DFT results

Zr4Al3 (P6/mmm) by DFT-PBEsol (remark: not checked against measurements) => areal ballistic conductance for transport normal to the (0001) plane 0.541 ×10¹⁵ S/m², areal ballistic conductance for transport normal to the (10-10) plane 0.390 ×10¹⁵ S/m², areal ballistic conductance for transport normal to the (11-20) plane 0.388 ×10¹⁵ S/m², areal ballistic conductance for transport normal to the (10-11) plane 0.528 ×10¹⁵ S/m², average Sharvin conductance per unit area over all plane orientations 0.486 ×10¹⁵ S/m²